Al_Co substitutional defect at the coincidence-site interface of B20-type CoSi(001) and Ti-terminated TiN(111), solute on an Co site 1.8 Å from the interface, one per 1.15 nm², 6:15 cell match, 0° rotation, TiN strain 1.5% and -2.4% by DFT (r2SCAN) (remark: not checked against measurements; an idealized interface, with no sites tried inside the TiN; r2SCAN probably overstates its magnetism; the host has moments that may be an artifact; the interface was relaxed in a higher electronic state) => energy change on moving the solute from a substitutional site in bulk CoSi to the segregation site -0.59 eV
interfacial Cl replacing Co in the CSL-matched interface of bcc Ta(110) with B20 CoSi(001), A = 1.15 nm² per solute, coincidence lattice of 6:15 surface meshes, azimuthal rotation 1°, Ta strained by 2.7% and -3.2% by DFT (PBEsol) (remark: not checked against measurements; an idealized interface, with no sites tried inside the Ta; the interface was relaxed in a higher electronic state; the solute relaxes over 1 Å off that site) => lowest segregation energy, referenced to a substitutional site in bulk CoSi (negative values favour segregation) -3.98 eV